Task: estimate the r²SCAN result for cubic MnNiRuSn (#216).
Answer: 450 nm reflectance 45 %, 550 nm reflectance 48 %, 633 nm reflectance 51 % and 650 nm reflectance 51 %

Q: What does r²SCAN give for orthorhombic Ba2Rh5Ge4 (#69)?
A: The 450 nm reflectance is 42 %, the 550 nm reflectance is 48 %, the 633 nm reflectance is 51 % and the 650 nm reflectance is 53 %.

Task: estimate the r²SCAN result for MgZr4Zn5 (P4/mmm).
Answer: 450 nm reflectance 56 %, 550 nm reflectance 55 %, 633 nm reflectance 56 % and 650 nm reflectance 56 %

Task: estimate the r2SCAN+rVV10 result for monoclinic NbSe2S (#11).
Answer: 450 nm reflectance 32 %, 550 nm reflectance 40 %, 633 nm reflectance 42 % and 650 nm reflectance 42 %

Q: What does r²SCAN give for hexagonal Sc3Au2Sn3 (#189)?
A: The 450 nm reflectance is 54 %, the 550 nm reflectance is 53 %, the 633 nm reflectance is 59 % and the 650 nm reflectance is 60 %.

Q: What does r²SCAN give for cubic La4Pd12In (#229)?
A: The 450 nm reflectance is 51 %, the 550 nm reflectance is 47 %, the 633 nm reflectance is 47 % and the 650 nm reflectance is 47 %.

Q: What does r²SCAN give for tetragonal FeCoAl2 (#123)?
A: The 450 nm reflectance is 43 %, the 550 nm reflectance is 51 %, the 633 nm reflectance is 54 % and the 650 nm reflectance is 54 %.

Q: What does r²SCAN give for tetragonal trinickel silicide (#139)?
A: The 450 nm reflectance is 55 %, the 550 nm reflectance is 61 %, the 633 nm reflectance is 64 % and the 650 nm reflectance is 64 %.